1. (111) surface of cubic bixbyite Y2O3, initially clean, following adsorption of 6.2 HF nm⁻², surface unit cell of 1.94 nm²: r²SCAN+rVV10 (remark: a rebuilt layer, which a real surface needn't reach) no. of broken back bonds (whole cell) 3
2. fluorine-doped silicate glass (SiOF) with 7 at% F (Si36F8O68 supercell), one Xe atom, lowest-energy solute site in one amorphous cell, centred 3.3 Å from the nearest atom of the solute-free host, minimum solute–host separation r(Xe–F) = 3.36 Å: rev-vdW-DF2 on r²SCAN+rVV10 geometries (remark: not checked against measurements; the glass is a bond-switching model) gas insertion energy E_ins (w.r.t. the free gas, negative for binding) -0.28 eV
3. anatase TiO2 with 1 Zn for Ti and 2 Ta for Ti in 8 formula units, lowest arrangement found, stress-free, space group Cm, the ideal anatase cell's axes a ≤ b: GGA-PBEsol (remark: the same calculation in PBEsol on the r2SCAN+rVV10 structure missed its lab check) high-frequency dielectric constant along a 6.19, b-axis optical permittivity 6.13, ε^∞_cc 5.57
4. monoclinic HfO2 (space group P21/c), interstitial F next to interstitial H, charge +1, C1 symmetry: PBEsol at r²SCAN's lattice H–O bond length at the defect 0.993 Å, H...O separation between the hydrogen of the defect and the closest acceptor it points towards 1.784 Å, shortest F–O bond length at the defect 2.172 Å
5. polar orthorhombic (Pca21) ZrO2 with Sc on 6.25% of the cation sites and compensating vacancies on 1.56% of the O sites, (111) film at -3% biaxial strain, one quasi-random Zr30Sc2O63 cell, uniform polarization reversal through the tetragonal structure: r²SCAN+rVV10 (remark: not checked against measurements) energy of the polarization-reversed state with respect to the starting state, for a fixed dopant arrangement -2.4 meV per formula unit, spontaneous polarisation along c, taken as half the switched charge 52.9 μC cm⁻², out-of-plane spontaneous polarization 31.9 μC cm⁻²
6. beta-Si3N4 (space group P63/m), Se on N's site, on the N site with 3 Si neighbours at a mean 1.73 Å, net spin 0 μB at charge +1 and 1 μB at charge 0, in a metastable form at charge +1: DD-r²SCAN (remark: one charge is never the lowest (negative U); such values missed their lab check) vertical optical transition energy for electron ionization at q = 0 5.10 eV, vertical emission energy for radiative hole capture at charge state 0 1.85 eV
7. first-order saddle point on the gas-phase protolysis pathway from SiHCl3 + H2O2 to SiCl3OOH + H2, singlet-state reaction: ωB97X-D3(BJ) d(Si–H) of the breaking bond 1.69 Å, order of the breaking silicon-hydrogen bond from Mayer analysis 0.55, d(H–O) of the breaking bond 1.15 Å, order of the breaking hydrogen-oxygen bond from Mayer analysis 0.49, length of the forming Si–O bond 1.80 Å, Mayer bond order between the bond-forming Si and O atoms 0.86
8. gaseous RuOCl2, name: dichlorooxoruthenium: B2GP-PLYP-D3(BJ)//ωB97X-D3(BJ) (remark: not checked against measurements) negative-ion vertical detachment energy 3.05 eV
9. cristobalite-like germanium(IV) selenide (space group I-42d), titanium dopant on a germanium site: DD-RSH-CAM (remark: less sure for a partly filled d or f shell; a charge may not be stable; this method missed its lab check) (-/2-) CTL above the VBM 2.72 eV, (-/2-) CTL below the CBM 0.15 eV
10. cubic hafnium mononitride (HfN) (space group Fm-3m), Ru in solid solution, chemical potentials bounded by the elemental phases or spontaneous vacancy formation, competing compounds not considered: r²SCAN (remark: this method missed its lab check; this route is in doubt) Hf-rich equilibrium activation enthalpy of diffusion via V_Hf, with its most stable site as the zero of energy 3.64 eV, equilibrium activation energy for diffusion by the Hf vacancy mechanism, relative to its most stable site (N-rich limit) 2.76 eV
11. wurtzite ZnO (space group P63mc), Cu on Zn's site next to F on O's site, charge +1, spin 1/2, about Cs symmetry, nucleus: O with 4 Zn at 1.97 to 1.98 Å, 5.05 Å from the atom with the most spin: r²SCAN on HSE06 geometries (remark: in a test radical the isotropic part was over 25% off the all-electron value) ¹⁷O hyperfine coupling (Axx + Ayy + Azz)/3 -2.13 MHz, anisotropic ¹⁷O hyperfine coupling constant b (A∥ = a + 2b) -1.24 MHz
12. gas-phase dissociative ionization e⁻ + Ru(NMe2)3 → Ru(NMe2)2⁺ + NMe2 + 2 e⁻: B2GP-PLYP-D3(BJ)//ωB97X-D3(BJ) (remark: not checked against measurements; spin-contaminated) 0 K thermochemical threshold energy 9.42 eV
13. hydrolytic cleavage of the silicon–oxygen bond of the SiO2 model compound Si(OH)2F-OSi(OH)3 facilitated by aqueous H2SO4, associative mechanism, 3 additional explicit waters, preformed etchant complex at 1 mol/L: ωB97M-V/SMD//B3LYP-D4 (remark: this method missed its lab check) gas-phase electronic energy component of the Gibbs free energy of activation at 25 °C -57.7 kJ/mol, continuum solvation contribution to ΔG‡ at 25 °C 47.1 kJ/mol, vibrational zero-point term in the activation Gibbs energy at T = 25 °C 9.0 kJ/mol, thermal enthalpy contribution to the Gibbs free energy of activation at 25 °C -7.1 kJ/mol, −TΔ‡S (25 °C) 72.0 kJ/mol
14. surface reaction MoO(OH)_ads → MoO_ads + OH_ads over Mo(321): harmonic transition-state theory on RPBE//rev-vdW-DF2 base-10 logarithm of the forward reaction rate constant in s⁻¹ at 200 °C 6.9, base-10 logarithm of the forward reaction rate constant in s⁻¹ at 300 °C 8.0, base-10 logarithm of the forward reaction rate constant in s⁻¹ at 400 °C 8.7, log10 of the site-normalized backward rate constant in s⁻¹ at unit coverages, 300 °C 2.7
15. B2 TiOs (space group Pm-3m), r²SCAN geometry: LAK average Fermi velocity 7.45 ×10⁵ m/s
16. an isolated pair of neutral Ca and Bi atoms, lowest electronic state found, relative to the separate atoms: scalar-relativistic CCSD(T) (remark: not checked against measurements; lacks spin-orbit coupling, which matters here) interaction energy at a separation of 1.1 Å 140.3 eV, interaction energy at a separation of 1.2 Å 97.31 eV, interaction energy at a separation of 1.3 Å 67.96 eV, interaction energy at a separation of 1.4 Å 47.11 eV, interaction energy at a separation of 1.5 Å 32.75 eV, interaction energy at a separation of 1.6 Å 22.88 eV
17. clean Ru(0001) surface, reaction Hf(NMe2)4 → Hf(NMe2)3* + NMe2* (Hf(NMe2)4 = tetrakis(dimethylamido)hafnium) at a full inhibitor layer of butylphosphonic acid (bound by BuPO3H2 → PC4H10O3* + ½ H2; 5.7 per nm²), 10 Pa gas pressure, 1.57 nm² cell: transition-state theory on r²SCAN+rVV10 (remark: not checked against measurements; a structure isn't fully relaxed; a surface atom is drawn up, over an unknown barrier; from a constrained structure, not a true saddle; the final products' energy is unknown; the reference layer relaxed to a lower form; with estimated vibrations) log10 of the net rate per site in s⁻¹ at 150 °C, for this reaction in the absence of competing ones -77.2, log10 of the net rate per site in s⁻¹ at 250 °C, for this reaction in the absence of competing ones -63.7, log10 of the net rate per site in s⁻¹ at 350 °C, for this reaction in the absence of competing ones -54.5
18. second transition state in the aqueous cleavage of the P-O bond of PO(OH)2-OPO(OH)2 (a cluster model of phosphosilicate glass) by acid hydrolysis with H3O⁺, 3 further explicit waters, etchant at 1 mol/L, associative path; at this point: P-O breaks and 3 H transfers: B3LYP-D4/C-PCM P-O bond distance (bond to the leaving group) 2.128 Å, modulus of the imaginary frequency ωi 201 cm⁻¹
19. O-site N dopant in amorphous InGaZnO (In/Ga/Zn = 2/1/3), charge state 0, N–Ga bond length 1.95 Å, N–In bond lengths 2.13 and 2.21 Å: r²SCAN (remark: a learned potential made the glass) net atomic charge of that N from Bader analysis -1.13 e
20. an isolated pair of neutral N and Cl atoms, lowest electronic state found: scalar-relativistic r²SCAN energy separation of the two lowest-lying electronic configurations found at an internuclear distance of 0.1 Å 0.50 eV, energy separation of the two lowest-lying electronic configurations found at an internuclear distance of 0.125 Å 0.42 eV, energy separation of the two lowest-lying electronic configurations found at an internuclear distance of 0.15 Å 0.31 eV, energy separation of the two lowest-lying electronic configurations found at an internuclear distance of 0.6 Å 0.60 eV
21. hydroxylated rutile SnO2(110) with 4.7 terminal OH and 4.7 μ-OH per nm², reaction O-H* + InCl3 → O-InCl2* + HCl (first ligand exchange), surface cell area 1.29 nm²: r²SCAN+rVV10 (remark: other bonds change too; sensitive to the slab's thickness) ZPE correction to the activation barrier, relative to the adsorbed state -0.11 eV, zero-point energy correction to the transition-state energy relative to the separated reactants -0.10 eV, zero-point vibrational energy (ZPVE) correction to the reaction energy between separated reactants and separated products -0.11 eV
22. reaction BC* → B* + C* on Si-terminated tetragonal WSi2(112): harmonic transition-state theory on r²SCAN+rVV10//rev-vdW-DF2 (remark: the same calculation in rev-vdW-DF2 missed its lab check on barriers; an adsorbed atom has sunk below the surface; the surface itself rearranges) log10 of the site-normalized backward rate constant in s⁻¹ at unit coverages, 300 °C 4.2
23. gas-phase dissociative ionization e⁻ + TaO(OMe) → Ta(OMe)⁺ + O + 2 e⁻: ωB97M-V//ωB97X-D3(BJ) (remark: not checked against measurements; spin-contaminated; a ground state's spin is unsure) 0 K thermochemical threshold energy 14.65 eV
24. the reaction Sc(CH3NC(CH3)NCH2)* → Sc* + CH3NC(CH3)NCH2* on Sc/Si-terminated ScSi(010) (axes c < a < b): rev-vdW-DF2 (remark: the program warned about an electronic state) d(Sc–N) at the transition state for the bond being cleaved 4.23 Å, magnitude of the TS imaginary frequency with the slab atoms held fixed 26 cm⁻¹, transition-state net Bader charge of the adsorbate -0.93 e, ΔZPE‡ (forward) -0.01 eV
25. clean Pt(111) surface, reaction MoCl5 → MoCl5* (between the inhibitors) at a full inhibitor layer of trimethoxy(propyl)silane (bound by Si(nPr)(OMe)3 → SiC6H15O3* + ½ H2; 1.8 per nm²), 1.67 nm² surface unit cell: rev-vdW-DF2//r²SCAN+rVV10 (remark: not checked against measurements; the adsorbed precursor is ionized, so this holds only at about one per cell; the inhibitors move aside, over an unknown barrier; the top may be a constrained point on the way into the layer) activation barrier from the adsorbed state 0.39 eV
26. HCl adsorbed on α-cristobalite SiO2(101) with 4.9 F per nm², coverage 0.61 per nm², intact: r²SCAN+rVV10 E_def,surf 0.01 eV, deformation energy of the adsorbate 0.00 eV, interaction energy of adsorbate and substrate frozen in their adsorbed geometries -0.24 eV, nonlocal dispersion contribution to the adsorption energy -0.10 eV, ΔZPE of adsorption 0.03 eV, highest adsorbate harmonic frequency 2925 cm⁻¹
27. tetragonal P42/nmc ZrO2 with Y and Ta substituting 12.5% and 12.5% of the cations, respectively, no applied stress, one SQS realization with cell contents Zr24Y4Ta4O64: HSE (remark: not checked against measurements) one third of the trace of the optical dielectric tensor 4.65
28. gaseous TaO(NH2)3⁺, doublet, cation of: triamidooxotantalum: ωB97X-D3(BJ) algebraically smallest sum of Hirshfeld atomic spin populations over one amido ligand 0.08, highest Hirshfeld spin population of any NH2 group 0.87
29. Hf0.5Zr0.5O2 in the tetragonal P42/nmc structure with Ca replacing 9.38% of the cations, charge-balanced by vacancies on 4.69% of the O sites, no applied stress, one SQS realization with cell contents Zr15Hf14Ca3O61: r²SCAN (remark: not checked against measurements; the tetragonal cell is distorted, and is tetragonal only on average; nearer to cubic than to tetragonal) shortest axis of the pseudocubic unit cell 5.124 Å, length of the middle pseudocubic axis 5.133 Å, maximum pseudocubic lattice parameter 5.139 Å
30. a-InGaZnO4 cooled at a rate of 3 × 10¹² K/s, Ga atom (bonded to 4 O; 2.71 Å from the defect) at interstitial H (charge -1; as H on metal; nearest metals In at 1.9 Å, In at 2.0 Å, Ga at 2.7 Å, Ga at 2.8 Å and Zn at 3.0 Å): r²SCAN (remark: not checked against measurements; a learned potential made the glass; usually not the lowest form at this charge; without the cell's charged background, about 0.2 eV higher per unit of positive charge; with the core hole its sign may differ) ΔEB(Ga 1s, initial state) with respect to the pristine-film Ga average -0.05 eV, defect-induced initial-state shift in the Ga 1s binding energy of the same atom -0.05 eV
31. one NO molecule on free-standing monolayer h-BN with a four-atom hole (one N and its three neighbours) whose 6 rim atoms are replaced by O, in its physisorption well on the way out: RPBE-D3(0) on r²SCAN+rVV10 geometries M_tot (spin) 1 Bohr magnetons
32. hexagonal gallium(III) nitride, silicon dopant on a nitrogen site, charge-state-specific ground-state geometry: r²SCAN (remark: not checked against measurements) relaxation volume ΔV_rel of the 0 charge state 17.3 Å^3, strain derivative of the formation energy in charge state 0 under tensile biaxial strain in the (001) plane -275 meV/%, rate of change of the formation energy with uniaxial-stress tensile strain along [100], q = 0, lowest value over orientations -136 meV/%, rate of change of the formation energy with uniaxial-stress tensile strain along [100], q = 0, highest value over orientations -71 meV/%